First-principles data

SnGe₃Si₂N₈ [Pm, #6] / DFT-PBEsol / lattice constant a: 7.970 Å / lattice constant b: 3.072 Å / lattice constant c: 8.074 Å / density: 4.868 g/cm³ / mean distance to the nearest neighbour: 1.799 Å / β of the conventional cell: 119.4 °